Calculated properties

Ag2Hg2P2Se5S3 (P1) by LDA -> alloy formation enthalpy from the Pc parent compounds AgHgPS$_{4}$ and AgHgPSe$_{4}$ 4.152 meV atom⁻¹